## OsY4Br4 (C2/c)
r²SCAN+rVV10 results
nearest neighbours (Y–Os): 2.89 Å
nearest neighbours (Y–Br): 2.95 Å